DFT results

Formula & Space group & System & Functional & Remark & Result \\
\hline
Al3O7P & No. 160 & - & r²SCAN & - & density 3.34 g/cm³; energy above competing phases 18 meV/atom; cohesive energy 6.14 eV/atom \\
scandium zirconium nitride Sc4ZrN5 & No. 139 & - & r²SCAN & - & net magnetic moment 0.00 μB per atom \\
indium aluminum phosphide In2AlP3 & No. 44 & temperature: 300, grain: 20 & HSE06 & - & lattice thermal conductivity along c at 300 K by the Boltzmann equation in HSE06 31.27 W/(m K) \\
In3AgAs2S2 & No. 115 & - & HSE06 & - & theoretical least direct gap 0.68 eV \\
MgNi2Sn intermetallic & No. 225 & - & r2SCAN+rVV10 & - & net magnetic moment 0.00 μB per atom \\
nickel hydride Ni4H & No. 221 & - & r²SCAN & - & volume 8.9 Å³ per atom \\
BaSi7P10 & No. 1 & - & HSE06 & - & theoretical band gap 1.33 eV \\
LiBa3N & P63/mmc & - & r²SCAN & the magnetic order is undecided & largest atomic moment 0.11 μB; magnetisation 0.03 T; size of the spin polarisation at Fermi level 18 % \\
AlZnSbTe & No. 160 & - & r2SCANh & - & volume 28.9 Å³ per atom \\
MgZnO2 & Pmc21 & - & HSE06 & - & static dielectric constant 6.9 \\
mercury titanium oxide Hg2TiO4 & No. 95 & - & HSE06 & - & theoretical band gap 1.59 eV \\
Cs5Bi2 intermetallic & No. 166 & - & r²SCAN & - & net magnetic moment 0.00 μB per atom \\